DFT results

reaction Rh(acac)* + O* → Rh* + CH3C(O)2CHC(CH3)O* on Rh(211), acac: acetylacetonate by optB88-vdW//rev-vdW-DF2 (remark: this method puts whole depositions too far uphill) -> ΔE_rxn (species adsorbed separately) 0.91 eV
reaction of adsorbed MoI2 with adsorbed H to form adsorbed MoI and adsorbed HI on the Si-terminated (112) surface of MoSi2 in the tetragonal structure by optB88-vdW//rev-vdW-DF2 (remark: the same calculation in rev-vdW-DF2 missed its lab check; the saddle has no imaginary mode on a rigid slab; the top lies below the separated reactants or products) -> ΔE‡ from the separately adsorbed reactants 1.87 eV
wurtzite Al0.75Sc0.25N alloyed with Lu at 8.33% of the cation sites, σ = 0, monodomain, single SQS configuration, Al32Sc12Lu4N48 by DFT-LDA (remark: the same calculation in r2SCAN+rVV10 missed its lab check) -> piezoelectric strain constant d33 26.0 pm/V, piezoelectric strain constant d31 -9.6 pm/V, piezoelectric strain constant d15 -2.9 pm/V, clamped-film piezoelectric coefficient d33,f along c 13.10 pm/V
IGZO [R3m], Co_{Ga}, ordered structure, neutral defect, 2 unpaired electrons, defect concentration 1 × 10²⁰ cm⁻³, directionally averaged by PBEsol (partly with r2SCAN force constants) + T-matrix and Boltzmann transport (remark: the same calculation in r2SCAN missed its lab check; leaves out scattering by the defect's spin or reorientation; the real, disordered material conducts heat much less well) -> κL (300 K, defect mass perturbation only) 23.2 W m⁻¹ K⁻¹, lattice thermal conductivity κL at 300 K including only the force-constant perturbation of the defect 22.8 W m⁻¹ K⁻¹
amorphous TiO2 with 4.1 OH/nm², HfCl4 adsorbed on a full inhibitor layer of ethanol (bound by EtOH + OH* → C2H5O* + H2O; 4.1 per nm²), less one molecule per cell,, supercell area of 1.46 nm² by rev-vdW-DF2//r2SCAN+rVV10 (remark: not checked against measurements; includes a rearrangement of the surface; one patch of a glass that a learned potential made) -> E_ads of the molecule (negative = bound) -1.73 eV
elemental tantalum [Im-3m], (5 4 -1) face, miscut from (110), without reconstruction by LDA on rescaled PBEsol geometries (remark: not checked against measurements) -> γ_surf 2.84 J/m²
Pt3Ga [P4/mbm], r2SCAN-optimized geometry by DFT (PBEsol) -> resistivity–mean free path product for transport along a, constant-λ approximation 13.9 ×10⁻¹⁶ Ω m², (ρ₀λ)_c, constant mean free path 19.5 ×10⁻¹⁶ Ω m², ρλ product (constant mean free path, from the direction-averaged conductivity) 15.4 ×10⁻¹⁶ Ω m²
α-cristobalite SiO2(101) slab with single (Q3) silanols at a coverage of 4.9 nm⁻², C atom (in a molecule with no bond to the surface; bonded to H and 2 C; one of 5 alike) of intact adsorbed aniline, surface concentration Γ = 0.61 nm⁻² by HSE06 ΔSCF on r2SCAN+rVV10 geometries (remark: its lab check passed, but had no case like this) -> C 1s core ionization energy (relative to the vacuum level of the surface with no adsorbate, calibrated using one experimental peak) 290.29 eV